DFT results

Within SCAN, neutral Pd on the Ag site in V2PdAgS4 in P-3m1, no. 164 (32 atoms per supercell) is found to have an electronic DOS in a window of about ±0.4 eV centered on the Fermi energy of 0.462 states/eV per atom. A Fe dopant on a Cu site in ZrCuSiP in P4/nmm, no. 129 (1 of 8 replaced) was studied in r2SCAN meta-GGA, where its unit-cell parameter a equals 3.584 angstrom, its unit-cell parameter c equals 9.459 angstrom, its doped-site bond distance d_avg, averaged over the 8 nearest neighbours equals 2.467 angstrom and its per-atom volume change ΔV/V_0 equals -0.142 %. Within r2SCAN+SOC, a neutral Al vacancy in Ag4Al3 in R3 (28-atom cell, Ag-rich) (remark: doubtful: it includes the strain energy of another functional's geometry) is found to have a formation enthalpy of 0.3 eV. Within r2SCAN+rVV10, a neutral Hf vacancy (11-fold site) in Hf6NiTe2 in P31m, no. 157 (27 atoms per supercell) is found to have an electronic DOS in a window of about ±0.4 eV centered on the Fermi energy of 0.609 states/eV per atom. A K dopant on a Bi site in rhombohedral BiFeO3 in R3c, no. 161 (1 of 8 replaced) was studied in DFT (PBEsol), where its cell spin magnetic moment equals 2 Bohr magnetons and its maximum spin magnetic moment on a single atom equals 3.347 Bohr magnetons. A (010) slab of alpha-PbO2 in Pbcn, no. 60 (thickness t = 14.8 Å) was studied in r2SCAN meta-GGA, where its mean distance to the closest neighbouring atom equals 2.121 angstrom, its separation of the film's two opposite outermost atomic planes equals 13.80 angstrom and its smallest interatomic separation equals 2.086 angstrom. A (101) slab of Ca3Ga2O6 in I4/mmm, no. 139 (thickness t = 7.4 Å) was studied in HSE12, where its valence band maximum below the vacuum level equals 6.6 eV. Within DFT (PBEsol), Mo2CrWMn2Al2 in P-4m2 is found to have an electronic DOS in a window of about ±0.4 eV centered on the Fermi energy of 0.870 states/eV per atom, a spin polarisation in the vicinity of the Fermi level of -30.38 %, a maximum spin magnetic moment on a single atom of 1.524 Bohr magnetons and an enthalpy of mixing ΔH_mix from the F-43m end members MoCrMnAl and MoWMnAl of 10.17 meV atom⁻¹. A freestanding sheet of Hf3SSe2Te3 in R3, no. 146 (1L) was studied in DFT-LDA, where its electron work function equals 5.0 eV. A Sn dopant on a Ga site in Ca2Cu3Ga2 in C2/m, no. 12 (1 of 8 replaced) was studied in r2SCAN meta-GGA, where its energy of substitution equals 0.1 eV. Within r2SCAN+SOC, Ti4NbGa3 in I4/mmm is found to have an electronic DOS in a window of about ±0.2 eV centered on the Fermi energy of 0.440 states/eV per atom. Within r2SCAN meta-GGA, a neutral Pd vacancy (site 2 of 5) in Mg3Pd12Al in P4/mmm, no. 123 (32 atoms per supercell) is found to have a mean outward displacement of first-shell atoms from the defect site of -0.088 angstrom and a largest displacement of a host atom of 0.142 angstrom. Within HSE06 hybrid DFT, a Mo dopant on a Sc site (site 1 of 2) in Sc2S3 in Fddd, no. 70 (1 of 16 replaced) is found to have a calculated largest eigenvalue gap in the neighborhood of the Fermi level of 1.557 eV, a calculated E_LUMO − E_HOMO of 1.557 eV, a cell spin magnetic moment of 3 Bohr magnetons and a maximum spin magnetic moment on a single atom of 2.171 Bohr magnetons. When undoped Sc2S3 (Fddd) is measured, the band gap is 2.8 eV. Within DFT (PBEsol), Zn substituting for Au in Sc3CoAu2 in P4/mmm (25% Zn) (remark: doubtful) is found to have a cell spin magnetic moment of 0.969 Bohr magnetons. In3GaAlSb5 in Imm2, no. 44 was studied in DFT (PBEsol), where its formation energy from the elements equals -0.1 eV atom⁻¹. V5B2C in I4/mcm was studied in HSE06 hybrid DFT, where its electronic DOS in a window of about ±0.4 eV centered on the Fermi energy equals 0.320 states/eV per atom, its shear modulus (VRH average) equals 226.5 GPa, its Hill Young's modulus E_H equals 541.5 GPa, its C11 equals 640.8 GPa, its C12 equals 93.27 GPa and its C13 equals 168.7 GPa.